Calculations on Hf5Pd9P7 (Amm2, No. 38) (r2SCAN-optimized geometry with lattice parameters a < c < b) with r2SCAN+SOC + Boltzmann transport with a constant mean free path (remark: the same calculation in r2SCAN missed its lab check; so anisotropic that a polycrystal's value can lie far from the mean) yield a normal Hall coefficient at 295 K (low field along a, negative for n-type conduction) of -11.8 ×10⁻¹⁰ m³/C, a weak-field ordinary Hall coefficient at 295 K with the magnetic field along the b axis of 5.08 ×10⁻¹⁰ m³/C, a low-field ordinary Hall coeff. (295 K, B ∥ c, n-type negative) of 23.3 ×10⁻¹⁰ m³/C and a direction-averaged initial slope dρ_H/dB of the ordinary Hall resistivity at 295 K (negative if electron-like) of 5.54 ×10⁻¹⁰ m³/C.

Calculations on Ti3Rh2In3 (P-62m, No. 189) (cell and coordinates from the r²SCAN meta-GGA) with r2SCAN + Boltzmann transport with a constant mean free path (remark: this method missed its lab check; a component's sign depends on the scattering that is assumed; so anisotropic that a polycrystal's value can lie far from the mean) yield a normal Hall coefficient at 295 K (low field along a, negative for n-type conduction) of -2.04 ×10⁻¹⁰ m³/C, a low-field ordinary Hall coeff. (295 K, B ∥ c, n-type negative) of -25.4 ×10⁻¹⁰ m³/C and a direction-averaged initial slope dρ_H/dB of the ordinary Hall resistivity at 295 K (negative if electron-like) of -9.84 ×10⁻¹⁰ m³/C.

With LAK + Boltzmann transport with a constant mean free path, we obtain for B2 LaTl (cell and coordinates from the r²SCAN meta-GGA) (remark: the same calculation in r2SCAN missed its lab check; the mean Hall coefficient's sign depends on the scattering that is assumed) an ordinary RH at 295 K (low-field limit, negative if electron-like) of 3.45 ×10⁻¹⁰ m³/C.

Calculations on Rb3Au7 (Cmmm) (r2SCAN structure, axes a < c < b) with LAK + Boltzmann transport with a constant mean free path (remark: the same calculation in r2SCAN missed its lab check; a component's sign depends on the scattering that is assumed; so anisotropic that a polycrystal's value can lie far from the mean) yield a normal Hall coefficient at 295 K (low field along a, negative for n-type conduction) of 3.73 ×10⁻¹⁰ m³/C, a weak-field ordinary Hall coefficient at 295 K with the magnetic field along the b axis of -2.80 ×10⁻¹⁰ m³/C, a low-field ordinary Hall coeff. (295 K, B ∥ c, n-type negative) of 2.36 ×10⁻¹⁰ m³/C and a direction-averaged initial slope dρ_H/dB of the ordinary Hall resistivity at 295 K (negative if electron-like) of 1.10 ×10⁻¹⁰ m³/C.

With LAK + Boltzmann transport with a constant relaxation time, we obtain for CuZr2S4 (Fd-3m) (r2SCAN structure) (remark: the same calculation in r2SCAN missed its lab check on Hall coefficients for a constant mean free path) an ordinary RH at 295 K (low-field limit, negative if electron-like) of -6.56 ×10⁻¹⁰ m³/C.

Calculations on SrTl2 (P63/mmc, No. 194) (cell and coordinates from the r²SCAN meta-GGA) with PBEsol + Boltzmann transport with a constant mean free path (remark: the same calculation in r2SCAN missed its lab check) yield a normal Hall coefficient at 295 K (low field along a, negative for n-type conduction) of -24.0 ×10⁻¹⁰ m³/C, a low-field ordinary Hall coeff. (295 K, B ∥ c, n-type negative) of -11.6 ×10⁻¹⁰ m³/C and a direction-averaged initial slope dρ_H/dB of the ordinary Hall resistivity at 295 K (negative if electron-like) of -19.9 ×10⁻¹⁰ m³/C.

Calculations on CaPb3 (Pm-3m, No. 221) (cell and coordinates from the r²SCAN meta-GGA) with HSE06 + Boltzmann transport with a constant mean free path (remark: the same calculation in r2SCAN missed its lab check; the lattice has imaginary phonons at 295 K in one or more functionals) yield an ordinary RH at 295 K (low-field limit, negative if electron-like) of -23.3 ×10⁻¹⁰ m³/C.

With PBEsol + Boltzmann transport with a constant relaxation time, we obtain for LiPt7 (Fm-3m, No. 225) (cell and coordinates from the r²SCAN meta-GGA) (remark: the same calculation in r2SCAN missed its lab check on Hall coefficients for a constant mean free path; the mean Hall coefficient's sign depends on the scattering that is assumed) an ordinary RH at 295 K (low-field limit, negative if electron-like) of -0.239 ×10⁻¹⁰ m³/C.

With LAK + Boltzmann transport with a constant relaxation time, we obtain for LaNi4B (P6/mmm, No. 191) (cell and coordinates from the r²SCAN meta-GGA) (remark: the same calculation in r2SCAN missed its lab check on Hall coefficients for a constant mean free path; so anisotropic that a polycrystal's value can lie far from the mean) a normal Hall coefficient at 295 K (low field along a, negative for n-type conduction) of 2.76 ×10⁻¹⁰ m³/C, a low-field ordinary Hall coeff. (295 K, B ∥ c, n-type negative) of 7.54 ×10⁻¹⁰ m³/C and a direction-averaged initial slope dρ_H/dB of the ordinary Hall resistivity at 295 K (negative if electron-like) of 4.35 ×10⁻¹⁰ m³/C.

Calculations on L21 Cu2TiIn (cell and coordinates from the r²SCAN meta-GGA) with r2SCAN+SOC + Boltzmann transport with a constant relaxation time (remark: the same calculation in r2SCAN missed its lab check on Hall coefficients for a constant mean free path) yield an ordinary RH at 295 K (low-field limit, negative if electron-like) of -2.34 ×10⁻¹⁰ m³/C.

With HSE06 + Boltzmann transport with a constant relaxation time, we obtain for Zr5ZnSb3 (P63/mcm, No. 193) (cell and coordinates from the r²SCAN meta-GGA) (remark: the same calculation in r2SCAN missed its lab check on Hall coefficients for a constant mean free path) a normal Hall coefficient at 295 K (low field along a, negative for n-type conduction) of 11.8 ×10⁻¹⁰ m³/C, a low-field ordinary Hall coeff. (295 K, B ∥ c, n-type negative) of -25.0 ×10⁻¹⁰ m³/C and a direction-averaged initial slope dρ_H/dB of the ordinary Hall resistivity at 295 K (negative if electron-like) of -0.493 ×10⁻¹⁰ m³/C.

Calculations on ScCd3 (P63/mmc, No. 194) (cell and coordinates from the r²SCAN meta-GGA) with PBEsol + Boltzmann transport with a constant mean free path (remark: the same calculation in r2SCAN missed its lab check; the mean Hall coefficient's sign depends on the scattering that is assumed) yield a normal Hall coefficient at 295 K (low field along a, negative for n-type conduction) of -1.41 ×10⁻¹⁰ m³/C, a low-field ordinary Hall coeff. (295 K, B ∥ c, n-type negative) of 6.59 ×10⁻¹⁰ m³/C and a direction-averaged initial slope dρ_H/dB of the ordinary Hall resistivity at 295 K (negative if electron-like) of 1.26 ×10⁻¹⁰ m³/C.

Calculations on Zr3Al4C6 (R-3m, No. 166) (cell and coordinates from the r²SCAN meta-GGA) with PBEsol + Boltzmann transport with a constant relaxation time (remark: the same calculation in r2SCAN missed its lab check on Hall coefficients for a constant mean free path; a component's sign depends on the scattering that is assumed; may not be converged; so anisotropic that a polycrystal's value can lie far from the mean) yield a normal Hall coefficient at 295 K (low field along a, negative for n-type conduction) of 0.128 ×10⁻¹⁰ m³/C, a low-field ordinary Hall coeff. (295 K, B ∥ c, n-type negative) of -0.774 ×10⁻¹⁰ m³/C and a direction-averaged initial slope dρ_H/dB of the ordinary Hall resistivity at 295 K (negative if electron-like) of -0.173 ×10⁻¹⁰ m³/C.

With PBEsol + Boltzmann transport with a constant mean free path, we obtain for Ca3Ag8 (Im-3m, No. 229) (cell and coordinates from the r²SCAN meta-GGA) (remark: the same calculation in r2SCAN missed its lab check) an ordinary RH at 295 K (low-field limit, negative if electron-like) of -4.19 ×10⁻¹⁰ m³/C.

Calculations on Rh2Sb (Pnma, No. 62) (r2SCAN cell and atomic positions, with c > a > b) with r2SCAN + Boltzmann transport with a constant mean free path (remark: this method missed its lab check) yield a normal Hall coefficient at 295 K (low field along a, negative for n-type conduction) of 0.830 ×10⁻¹⁰ m³/C, a weak-field ordinary Hall coefficient at 295 K with the magnetic field along the b axis of 9.22 ×10⁻¹⁰ m³/C, a low-field ordinary Hall coeff. (295 K, B ∥ c, n-type negative) of 2.79 ×10⁻¹⁰ m³/C and a direction-averaged initial slope dρ_H/dB of the ordinary Hall resistivity at 295 K (negative if electron-like) of 4.28 ×10⁻¹⁰ m³/C.

With r2SCAN + Boltzmann transport with electron-phonon scattering, we obtain for 1T-NiTe2 (remark: this method missed its lab check on Hall coefficients for a constant mean free path; without dispersion, so weakly bound layers or chains may lie too far apart) a normal Hall coefficient at 295 K (low field along a, negative for n-type conduction) of -1.13 ×10⁻¹⁰ m³/C, a low-field ordinary Hall coeff. (295 K, B ∥ c, n-type negative) of -2.63 ×10⁻¹⁰ m³/C, a direction-averaged initial slope dρ_H/dB of the ordinary Hall resistivity at 295 K (negative if electron-like) of -1.63 ×10⁻¹⁰ m³/C and a 295 K Hall mobility calculated from directional means (phonon scattering only) of 6.4 cm²/(V s).